{"compound": "AcAl11GeO17N2", "space_group": "Cmc21", "method": "DFT-PBEsol", "total (electronic + ionic) dielectric constant ε_0 for screening of a point charge": 12.2}
{"compound": "InGe2TaO8", "space_group": "C2/c", "method": "DFT-r2SCAN", "total (electronic + ionic) dielectric constant ε_0 for screening of a point charge": 22.2}